Compound & Space group & Theory & Remark & Formation energy [eV/atom] \\
\hline
Ga$_5$NP$_4$ & Imm2 & DFT (PBEsol) & - & -0.3 \\
TiRhAu & C2/c & rev-vdW-DF2 & doubtful: it includes the strain energy of another functional's geometry & -0.5 \\
Sr$_4$GeTe$_5$ & I4/mmm & DFT (r2SCAN) & - & -1.6 \\
Hg$_4$As$_5$P$_3$ & P1 & hybrid DFT (HSE06) & - & 0.0 \\
W2MoSiC4 & P3m1 & r²SCAN+rVV10 & - & 0.3 \\
Al$_2$Ga$_2$Sb$_3$As & P3m1 & r²SCAN+SOC & doubtful: it includes the strain energy of another functional's geometry & -0.3 \\
Zr$_2$PtSi$_2$ & P4/mbm & mBEEF & - & -1.1 \\
In$_3$GaS$_4$Te$_2$ & Cm & DFT (LDA) & doubtful: it includes the strain energy of another functional's geometry & -0.5 \\
PbCdSn$_2$Sb$_4$ & I$\bar{4}$ & hybrid DFT (HSE06) & - & 0.1 \\
BeAgAuGeO$_4$ & I$\bar{4}$ & DFT (PBEsol) & - & -1.2 \\
MoCuNi2 & I4/mmm & LAK & - & 0.2 \\
Ti$_6$InSn & P$\bar{6}$m2 & MACE-MPA-0 (machine-learned potential) & - & -0.2 \\
YTiSi & P4/nmm & revTPSS & doubtful: it includes the strain energy of another functional's geometry & -0.8 \\
Zr$_3$Pd$_4$Bi$_2$As$_2$ & I$\bar{4}$2m & PET-OMAD-S (machine-learned potential) & - & -0.6 \\
Cd$_3$SbBrCl$_2$ & Pm & DFT (r2SCAN) & - & -0.8 \\
Rb$_3$AuI$_2$ & Immm & SG4 & - & -1.0 \\
NaScSSe & P3m1 & DFT (PBEsol) & - & -1.6 \\
CsRb3S2 & P-4m2 & DFT (PBEsol) & - & -1.0 \\
TlPbI$_3$ & R$\bar{3}$ & hybrid DFT (HSE06) & - & -0.8 \\
Cs$_2$TaSI$_5$ & I4mm & optB88-vdW & - & -1.5 \\
Nb$_4$WMo$_3$ & P4/mmm & PET-MAD-S 1.6 (machine-learned potential) & - & -0.1 \\
MnNi$_3$Ga$_2$ & P$\bar{3}$m1 & DFT (PBEsol) & - & -0.3 \\
CaAu$_2$InS$_4$ & I$\bar{4}$2m & vdW-DF-cx & - & -0.8 \\
MgCd$_2$Hg$_2$S$_5$ & Imm2 & DFT (r2SCAN) & - & -0.8 \\